DD-PBE0 on HSE06 geometries gives an interstitial N atom next to a F atom occupying an O lattice site in monoclinic hafnium oxide (charge +1, spin 1/2, on the O site with 3 Hf at a mean 2.08 Å, about C1 symmetry, nucleus: Hf with 7 O at 2.04 to 2.31 Å and 1 N at 2.78 Å, 2.78 Å from the atom with the most spin) (remark: this charge is never the stable one; the isotropic part lacks core polarization) a ¹⁷⁷Hf isotropic hyperfine parameter a_iso of -3.04 MHz and a dipolar ¹⁷⁷Hf hyperfine coupling constant T (A∥ = a_iso + 2T) of 0.64 MHz.